formula; case; method; Y–Si interatomic distance [Å]; Y–Cl distance (center to ligand) [Å]; ∠Cl–Y–Cl [deg]; smallest Cl–Y–Si valence angle [deg]; widest Cl–Y–Si angle [deg]
gaseous Y(SiH3)Cl2⁻; doublet, anion of: dichloro(silyl)yttrium; ωB97X-D3(BJ); 2.918; 2.501; 117; 110; 111